LaLuS₂F₂ (space group No. 12)
functional: PBEsol
harmonic average of the effective mass of holes over crystal directions: 0.515 mₑ
Voigt–Reuss–Hill shear modulus: 42.66 GPa
Young's modulus E in the Hill approximation: 112.2 GPa
max. Γ phonon freq. (computed cell): 387.6 cm-1
Poisson's ratio from the Hill-averaged bulk and shear moduli: 0.315
polycrystalline longitudinal sound velocity: 4.870 km/s

CaBeSbH (space group No. 156)
functional: LAK
harmonic average of the effective mass of holes over crystal directions: 0.275 mₑ

Zn₂SeTe (space group No. 156)
functional: PBEsol
harmonic average of the effective mass of holes over crystal directions: 0.222 mₑ
Voigt–Reuss–Hill shear modulus: 25.23 GPa
Young's modulus E in the Hill approximation: 65.81 GPa
elastic stiffness coefficient c11: 91.37 GPa
elastic stiffness coefficient c12: 41.37 GPa

BeCd₂ZnSe₄ (space group No. 160)
functional: PBEsol
harmonic average of the effective mass of holes over crystal directions: 0.254 mₑ
Voigt–Reuss–Hill shear modulus: 20.66 GPa
Young's modulus E in the Hill approximation: 55.43 GPa
elastic stiffness coefficient c11: 83.68 GPa
elastic stiffness coefficient c12: 40.62 GPa

Ca₂HfS₄ (space group No. 139)
functional: r2SCAN
harmonic average of the effective mass of holes over crystal directions: 0.715 mₑ

BeCdSe₂ (space group No. 31)
functional: r²SCAN+D3(BJ)-ATM
remark: doubtful
harmonic average of the effective mass of holes over crystal directions: 0.751 mₑ

Cs₂CaCdBi₂ (space group No. 115)
functional: r2SCAN
harmonic average of the effective mass of holes over crystal directions: 0.531 mₑ

BiAsTe₃ (space group No. 8)
functional: r²SCAN+D3(BJ)
harmonic average of the effective mass of holes over crystal directions: 0.270 mₑ

Sc2GeSb2Te7 (space group P-3m1)
functional: LDA
remark: doubtful: the gap is so narrow that the bands may be inverted
harmonic average of the effective mass of holes over crystal directions: 0.448 mₑ

Ba₂InPO₆ (space group No. 225)
functional: r2SCAN
remark: doubtful
harmonic average of the effective mass of holes over crystal directions: 1.314 mₑ

As2SSe2 (space group C2/m)
functional: rVV10
harmonic average of the effective mass of holes over crystal directions: 0.429 mₑ
Voigt–Reuss–Hill shear modulus: 20.06 GPa
Young's modulus E in the Hill approximation: 48.91 GPa
Poisson's ratio from the Hill-averaged bulk and shear moduli: 0.219

CaY₂GeO₆ (space group No. 148)
functional: r²SCAN+rVV10
harmonic average of the effective mass of holes over crystal directions: 1.618 mₑ

KNaCa2I2Br4 (space group Amm2)
functional: LDA
remark: doubtful
harmonic average of the effective mass of holes over crystal directions: 1.080 mₑ

RbSnInBr₄Cl₂ (space group No. 5)
functional: r2SCAN
harmonic average of the effective mass of holes over crystal directions: 4.276 mₑ
max. Γ phonon freq. (computed cell): 232.9 cm-1

Ag2ZrF6 (space group P-31m)
functional: PBEsol
remark: doubtful
harmonic average of the effective mass of holes over crystal directions: 8.573 mₑ

Ti₂Ir₂BiSb (space group No. 115)
functional: SCAN+rVV10
harmonic average of the effective mass of holes over crystal directions: 0.467 mₑ